First-principles data

Crystal & Symmetry & System & Functional & Remark & Result \\
\hline
HfV$_{2}$C$_{2}$ & Immm, no. 71 & - & r²SCAN & - & average volume per atom 12.0 A^3/atom \\
K2HgSiSSe3 & Cm & - & PET-MAD-S 1.6 (machine-learned potential) & - & average volume per atom 28.7 A^3/atom \\
ordered Sn$_{0.1}$Ge$_{0.3}$Si$_{0.6}$ & Imm2, no. 44 & ε$_{biax}$ = -3% in the (100) plane & PET-MAD-S 1.6 (machine-learned potential) & - & ΔE vs. the undeformed cell 20.17 meV per atom; avg. in-plane stress (+ = tension) -5.037 GPa \\
AsF$_{3}$ & Pna2$_{1}$, no. 33 & - & r2SCAN+D3(BJ) & doubtful & average volume per atom 15.5 A^3/atom \\